DFT results

1. bare amorphous InGaZnO4, surface Ga atom (bonded to 4 O, and to N of the adsorbate; 1.8 Å below the adsorbate-free surface's top heavy atom) beside intact adsorbed Ti(NMe2)4, coverage 0.86 per nm²: r2SCAN on r2SCAN+rVV10 geometries (remark: one small patch, and a learned potential made the glass; at best metastable, as a reacted form is lower) Bader atomic charge q(Ga) in the electronic ground state 1.84 e, Bader charge on core-ionised Ga, counting the hole's positive charge 2.19 e